Calculated properties

amorphous GeS2, reaction S-S + NH3 → S-NH2 + H-S of one molecule with one S-S bond, at one 2.02 Å bond picked as typical, with the attacked S bonded to 1 S and 1 Ge, and the leaving S to 1 S and 1 Ge at an angle of 105° to the bond, in the product
functional: r²SCAN+rVV10
remark: a learned potential made the glass
distance from the attacked S to the leaving S: 3.15 Å
distance from the attacked S to the molecule's N: 1.67 Å
distance from the molecule's N to the transferred H: 4.97 Å
distance from the leaving S to the transferred H: 1.36 Å